{"formula": "HfO2 (polar orthorhombic Pca2₁) doped with Er on 12.5% of the cation sublattice and charge-balanced by vacancies on 3.12% of O sites", "case": "at zero stress, single quasirandom Hf28Er4O62 supercell without domain walls, tensor axes: 1 long axis, 3 along P (P = 0 in fluorite)", "xc": "hybrid DFT (HSE06)", "remark": "not checked against measurements", "elastic modulus C11 [GPa]": 330, "elastic modulus C22 [GPa]": 390, "elastic modulus C33 [GPa]": 394, "elastic modulus C23 [GPa]": 130, "elastic modulus C13 [GPa]": 103, "elastic modulus C12 [GPa]": 136}
{"formula": "wurtzite Al0.67Sc0.33N:Mg (12.5% of cation sites) with compensating N vacancies (4.17% of N sites)", "case": "zero stress, single Al26Sc16Mg6N46 SQS, monodomain state", "xc": "DFT-PBEsol", "remark": "not checked against measurements", "elastic modulus C11 [GPa]": 247, "elastic modulus C12 [GPa]": 132, "elastic modulus C13 [GPa]": 116, "elastic modulus C33 [GPa]": 129, "elastic modulus C44 [GPa]": 91}
{"formula": "w-GaN", "case": "(0001) film, -2% biaxial strain, single-domain", "xc": "DFT (LDA)", "remark": "not checked against measurements", "elastic modulus C11 [GPa]": 401, "elastic modulus C12 [GPa]": 170, "elastic modulus C13 [GPa]": 111, "elastic modulus C33 [GPa]": 455, "elastic modulus C44 [GPa]": 93}
{"formula": "wurtzite AlN with Sc on 33.3% of the cation sites", "case": "(0001) film at 0% biaxial strain, one quasi-random Al32Sc16N48 cell, single domain", "xc": "DFT (LDA)", "remark": "not checked against measurements", "elastic modulus C11 [GPa]": 311, "elastic modulus C12 [GPa]": 160, "elastic modulus C13 [GPa]": 142, "elastic modulus C33 [GPa]": 187, "elastic modulus C44 [GPa]": 103}
{"formula": "polar orthorhombic (Pca21) HfO2 with Al on 6.25% of the cation sites and compensating vacancies on 1.56% of the O sites", "case": "stress-free, one quasi-random Hf30Al2O63 cell, single domain, axis 1 the long one and 3 along the polarization as counted from fluorite", "xc": "DFT (LDA)", "remark": "not checked against measurements", "elastic modulus C11 [GPa]": 370, "elastic modulus C22 [GPa]": 405, "elastic modulus C33 [GPa]": 411, "elastic modulus C23 [GPa]": 141, "elastic modulus C13 [GPa]": 120, "elastic modulus C12 [GPa]": 151}
{"formula": "polar orthorhombic (Pca21) Hf0.5Zr0.5O2 with Ce on 12.5% of the cation sites", "case": "(111) film at +2% biaxial strain, one quasi-random Hf14Zr14Ce4O64 cell, single domain, axis 1 the long one and 3 along the polarization as counted from fluorite", "xc": "DFT (r2SCAN)", "remark": "not checked against measurements", "elastic modulus C11 [GPa]": 247, "elastic modulus C22 [GPa]": 361, "elastic modulus C33 [GPa]": 359, "elastic modulus C23 [GPa]": 115, "elastic modulus C13 [GPa]": 67, "elastic modulus C12 [GPa]": 91}
{"formula": "wurtzite-structure Al0.75Sc0.25N with 16.7% of its cation sites occupied by La", "case": "zero stress, single Al28Sc12La8N48 SQS, monodomain state", "xc": "DFT (LDA)", "remark": "not checked against measurements", "elastic modulus C11 [GPa]": 218, "elastic modulus C12 [GPa]": 135, "elastic modulus C13 [GPa]": 121, "elastic modulus C33 [GPa]": 202, "elastic modulus C44 [GPa]": 62}
{"formula": "HfO2 (polar orthorhombic Pca2₁) doped with Ba on 3.12% of the cation sublattice and charge-balanced by vacancies on 1.56% of O sites", "case": "biaxially strained (-3%) (001) film, one Hf31BaO63 special quasi-random supercell, monodomain state, direction 1 the long axis and direction 3 the polar axis, with P measured from fluorite", "xc": "DFT (LDA)", "remark": "not checked against measurements", "elastic modulus C11 [GPa]": 482, "elastic modulus C22 [GPa]": 379, "elastic modulus C33 [GPa]": 420, "elastic modulus C23 [GPa]": 155, "elastic modulus C13 [GPa]": 159, "elastic modulus C12 [GPa]": 221}